Simulation summary

When Zr3Ni2Si4 (C2/m) is calculated with DFT-r2SCAN, the formation energy per atom is -0.88 eV per atom.
When Fe2Co3Si3 (Amm2) is calculated with DFT (LDA), the volume per atom is 10.0 Å³ per atom.
When the neutral v_Mn defect (next to 2 Al, 6 Mn and 6 V) in V₅Mn₆Al (Immm) (supercell size: 24 atoms) is calculated with DFT-r2SCAN (remark: doubtful), the near-Fermi-level density of states (DOS, window half-width ≈ 0.4 eV) is 0.550 states/eV per atom, the spin polarisation near the Fermi level is -4.83 %, the net spin magnetization integrated over the cell is 7.071 μB and the largest local spin magnetic moment μ_spin is 2.997 μB.
We ran DFT-r2SCAN on the (010) surface of Pb3SnS4 (P21/m) (10.3 Å film) and found that its VBM depth below vacuum is 4.58 eV.
We ran r2SCAN+SOC on BaRh₂B₂ (I4/mmm) and found that its calculated bandgap energy is 0.00 eV.
We ran DFT-HSE06 on the Pb_Al defect in Ta₃Al₂C (P4₁32) (substituted fraction x = 1/8) (remark: doubtful: it includes the strain energy of another functional's geometry) and found that its energy of substitution is 2.60 eV.
When the neutral V_Sr defect in SrAuF₄ (I4/mcm) (supercell size: 24 atoms) is calculated with DFT-r2SCAN, the average outward movement of the atoms coordinating the defect site is 0.240 Å and the maximum displacement of a host atom from its unrelaxed position is 0.300 Å.
When the Hg_Li defect in LiBeSb (Cmc2₁) (substituted fraction x = 1/8) is calculated with DFT (LDA), the calculated largest energy gap near the Fermi level is 0.533 eV and the calculated occupied-unoccupied gap is 0.000 eV.